Computed values

crystal  system  method  remark  result
gaseous AlFCl  name: chlorofluoroaluminium  r2SCAN-D4//ωB97X-D3(BJ)  -  adiabatic IE 8.34 eV
gaseous GeH2(SH)  name: dihydrido(sulfanyl)germanium  ωB97M-V//ωB97X-D3(BJ)  not checked against measurements  adiabatic IE 7.32 eV
gaseous Rh(C2H4)2  name: bis(ethylene)rhodium  B2GP-PLYP-D3(BJ)//ωB97X-D3(BJ)  not checked against measurements; a ground state's spin is unsure  adiabatic IE 6.85 eV
gaseous OsS2  name: osmium disulfide  ωB97M-V//ωB97X-D3(BJ)  not checked against measurements  adiabatic IE 8.71 eV; E(neutral) − E(anion) with both at the neutral equilibrium geometry 2.64 eV; adiabatic electron affinity (AEA) 3.03 eV
gaseous ScCl  name: scandium monochloride  CCSD(T)//ωB97X-D3(BJ)  not checked against measurements; a ground state's spin is unsure  adiabatic IE 6.68 eV; E(neutral) − E(anion) with both at the neutral equilibrium geometry 1.03 eV; adiabatic electron affinity (AEA) 1.16 eV
gaseous GaO2  name: gallium dioxide  CCSD(T)//ωB97X-D3(BJ)  not checked against measurements; a ground state's spin is unsure  adiabatic IE 10.59 eV
gaseous Re(O)Me  name: methyloxorhenium  r2SCAN-D4//ωB97X-D3(BJ)  not checked against measurements; a ground state's spin is unsure  adiabatic IE 8.18 eV; adiabatic electron affinity (AEA) 0.96 eV; vertical detachment energy (VDE) of the anion 1.17 eV
gaseous LaCp  name: (cyclopentadienyl)lanthanum  CCSD(T)//ωB97X-D3(BJ)  not checked against measurements; a ground state's spin is unsure  adiabatic IE 4.88 eV
gaseous TiCl2(NH2)2  name: diamidodichlorotitanium  B2GP-PLYP-D3(BJ)//ωB97X-D3(BJ)  not checked against measurements; spin-contaminated  adiabatic IE 9.18 eV
gaseous OsO3  name: osmium trioxide  CCSD(T)//ωB97X-D3(BJ)  not checked against measurements  adiabatic IE 11.12 eV; E(neutral) − E(anion) with both at the neutral equilibrium geometry 1.92 eV; adiabatic electron affinity (AEA) 2.32 eV; vertical detachment energy (VDE) of the anion 2.45 eV
gaseous CBr2I2  name: dibromodiiodomethane  PBE0-D3(BJ)//ωB97X-D3(BJ)  not checked against measurements  IP_ad (cation rearranges during geometry optimization) 8.93 eV; E(neutral) − E(anion) with both at the neutral equilibrium geometry 1.40 eV; adiabatic electron affinity (AEA) 2.03 eV; vertical detachment energy (VDE) of the anion 2.78 eV
gaseous NiFCl  name: chlorofluoronickel  CCSD(T)//ωB97X-D3(BJ)  not checked against measurements; a ground state's spin is unsure  adiabatic IE 11.74 eV